Simulation summary

Within r2SCAN, Sc2NiSi3 [Fmmm] is found to have a mean atomic volume of 16.2 Å^3/atom.
Within r²SCAN+rVV10, P4Pr6Si [Cmcm, orthorhombic] is found to have a shear elastic modulus of 38 GPa and a modulus of elasticity of 98 GPa.